First-principles data

formula & case & method & CBM depth below vacuum [eV] & measured \\
\hline
CaO(110) surface & film thickness 13.3 Å & HSE06@PBE & 1.20 & CaO (Fm-3m): electron affinity = 0.8 eV (approximate) \\